* LaY2Li3 [P4/mmm]: rSCAN density of states N(E) averaged over approximately EF ± 0.4 eV 1.204 states/eV per atom
* D022 VAl3 [I4/mmm], Au substituting for V, 20% Au: r2SCAN+SOC density of states N(E) averaged over approximately EF ± 0.4 eV 0.348 states/eV per atom